Simulation summary

triclinic WCaSrO5 (P1)
functional: HSE06
remark: doubtful: it includes the strain energy of another functional's geometry
mixing enthalpy with respect to C2 Ca2WO5 and C2 Sr2WO5: 9.957 meV per atom